{"formula": "CH₂CCH₂/Mo(321) adsorption system", "xc": "detailed balance with unit sticking on optB88-vdW//rev-vdW-DF2", "remark": "the same calculation in rev-vdW-DF2 missed its lab check on binding energies", "base-10 logarithm of the desorption rate constant in s⁻¹ at 200 °C": -12.4, "base-10 logarithm of the desorption rate constant in s⁻¹ at 300 °C": -7.1, "base-10 logarithm of the desorption rate constant in s⁻¹ at 400 °C": -3.5}